{"formula": "rhombohedral Zn3RuLa2", "sg": "R-3m", "xc": "r2SCAN", "volume per atom [Å³ per atom]": 19.8}
{"formula": "ZrTe4", "sg": "P4/mcc", "xc": "r²SCAN+rVV10", "reflectance at 450 nm [%]": 44, "reflectance at 550 nm [%]": 42, "reflectance at 633 nm [%]": 38, "reflectance at 650 nm [%]": 37}
{"formula": "monoclinic Zn3AgCa2", "sg": "Cm", "xc": "r2SCAN", "formation enthalpy [eV per atom]": -0.31}
{"formula": "gudmundite (FeSbS)", "xc": "r2SCAN", "zz component of the Fe electric-field-gradient tensor in its principal axis system [×10²¹ V/m²]": -5.04, "quadrupole asymmetry parameter for iron": 0.21, "zz component of the Sb electric-field-gradient tensor in its principal axis system [×10²¹ V/m²]": 34.4, "quadrupole asymmetry parameter for antimony": 0.20, "magnitude of CQ(Sb) [MHz]": 452, "highest NQR transition frequency for Sb [MHz]": 134}